one-shot HSE06 on r²SCAN+rVV10 orbitals and geometries predicts that a free-standing (201) film of 5 cation layers cut from antipolar orthorhombic (Pbca) HfO2 (indexed on a 10.0 × 5.2 × 5.0 Å cell, bare) (remark: not checked against measurements) has a bulk energy of the parent phase with respect to monoclinic P21/c bulk of 56.9 meV per cation. PBEsol on r²SCAN+rVV10 geometries predicts that a free-standing (110) slab of nonpolar orthorhombic (Pbcn) ZrO$_{2}$ with 2 cation layers (indexed with a = 5.0 Å, b = 5.6 Å, c = 5.2 Å, no adsorbates, symmetry imposed) (remark: not checked against measurements) has a bulk energy of the parent phase with respect to monoclinic P21/c bulk of 159.5 meV per cation. r²SCAN+rVV10 predicts that a free-standing (112) film of 8 cation layers cut from tetragonal (P42/nmc) Hf0.5Zr0.5O2 (indexed on a 3.6 × 3.6 × 5.2 Å cell, Hf and Zr in alternate planes, with 3 × (O replaced by 2 F) on each face per 37 Å² cell) (remark: not checked against measurements) has a bulk energy of the parent phase with respect to monoclinic P21/c bulk of 94.9 meV per cation.